Calculated properties

GeSb2S2Te2 (space group Cm), at 1.5 GPa
functional: r²SCAN
longest S–X distance (X = first-shell neighbor): 3.069 Å
relative volume variation: -6.615 %

Pt2SSeTe2 (space group Pm), +1% biaxial strain in the (001) plane
functional: rev-vdW-DF2
longest S–X distance (X = first-shell neighbor): 2.521 Å
out-of-plane strain normal to (001): -0.723 %

Cd7SSe2Te4 (space group Cm), -0.8% biaxial strain in the (001) plane
functional: GGA-PBE
longest S–X distance (X = first-shell neighbor): 2.640 Å
out-of-plane strain normal to (001): 1.043 %

Ge4SSe2Te (space group Pm), +3% uniaxial strain along [001]
functional: rev-vdW-DF2
longest S–X distance (X = first-shell neighbor): 2.527 Å
average Poisson strain: -0.459 %

Pb3SnS4 (space group Cmmm)
functional: GGA-PBEsol
longest S–X distance (X = first-shell neighbor): 2.967 Å

MnS (space group Cmc21), -2.25% uniaxial strain along [100]
functional: GGA-PBE
longest S–X distance (X = first-shell neighbor): 2.375 Å
average Poisson strain: 0.731 %

Mg3Se2S (space group Cmc21)
functional: GGA-PBEsol
longest S–X distance (X = first-shell neighbor): 2.455 Å

Ge2SSe (space group Pmc21), +1.5% biaxial strain in the (001) plane
functional: rev-vdW-DF2
longest S–X distance (X = first-shell neighbor): 2.506 Å
out-of-plane strain normal to (001): -0.630 %

Sb4S3Se3 (space group Pmc21), +2.4% uniaxial strain along [001]
functional: PBE+D3(BJ)
longest S–X distance (X = first-shell neighbor): 2.679 Å
average Poisson strain: -0.415 %

Zn3SSe2 (space group Cmc21), -3% biaxial strain in the (100) plane
functional: r²SCAN
longest S–X distance (X = first-shell neighbor): 2.323 Å
out-of-plane strain normal to (100): 2.779 %

HgGa2S4 (space group Ama2), +2.4% biaxial strain in the (001) plane
functional: r²SCAN
longest S–X distance (X = first-shell neighbor): 2.570 Å
out-of-plane strain normal to (001): -2.818 %

Li5PS4Cl2 (space group Amm2), +1% biaxial strain in the (001) plane
functional: r²SCAN
longest S–X distance (X = first-shell neighbor): 2.053 Å
out-of-plane strain normal to (001): -0.712 %

GaYBa2S5 (space group Cmc21), -0.5% biaxial strain in the (010) plane
functional: GGA-PBEsol
longest S–X distance (X = first-shell neighbor): 2.671 Å
out-of-plane strain normal to (010): 0.615 %

Sn2ZrS6 (space group C2/m), -0.75% biaxial strain in the (001) plane
functional: r2SCAN+D3(BJ)
longest S–X distance (X = first-shell neighbor): 2.598 Å
out-of-plane strain normal to (001): 0.514 %

Mo2W2S7Se (space group Pm), -0.8% biaxial strain in the (001) plane
functional: r2SCAN+D3(BJ)
longest S–X distance (X = first-shell neighbor): 2.407 Å
out-of-plane strain normal to (001): 0.303 %

SnGeS2 (space group Pmn21)
functional: rVV10
longest S–X distance (X = first-shell neighbor): 2.693 Å

HfSn3S7Se (space group Pm), +1% uniaxial strain along [100]
functional: PBE+D3(BJ)
longest S–X distance (X = first-shell neighbor): 2.712 Å
average Poisson strain: -0.249 %

GaCsS2-mC16, -1% uniaxial strain along [010]
functional: GGA-PBE
longest S–X distance (X = first-shell neighbor): 2.327 Å
average Poisson strain: 0.273 %

PdSeS (space group P21/c), +2% uniaxial strain along [001]
functional: rev-vdW-DF2
longest S–X distance (X = first-shell neighbor): 2.404 Å
average Poisson strain: -2.369 %

Sn3TiS4Se4 (space group C2/m), +3% biaxial strain in the (010) plane
functional: r²SCAN
longest S–X distance (X = first-shell neighbor): 2.622 Å
out-of-plane strain normal to (010): -1.506 %

Cu2AuAsSe3S (space group Cm), -1.5% uniaxial strain along [001]
functional: GGA-PBE
longest S–X distance (X = first-shell neighbor): 2.463 Å
average Poisson strain: 0.537 %

CuScSTe (space group Pmm2), -3% uniaxial strain along [001]
functional: r²SCAN
longest S–X distance (X = first-shell neighbor): 2.448 Å

W2S3Te (space group Imm2)
functional: PBE+D3(BJ)
longest S–X distance (X = first-shell neighbor): 2.425 Å

PtZrS4 (space group P2/m), +3% uniaxial strain along [001]
functional: PBE+D3(BJ)
longest S–X distance (X = first-shell neighbor): 2.564 Å
average Poisson strain: -0.692 %